Computed values

Formula  Theory  Remark  Heat of reaction at 298 K (ΔH) [eV]
reaction Mo(CH2CHCH2)Cp(CO)2(g) + 1/3 CH3OH(g) → Mo(s) + 8/3 CH2CCH2(g) + 1/3 HCHO(g) + 2 CO(g)  ωB97M-V with measured sublimation enthalpies  this method missed its lab check  4.18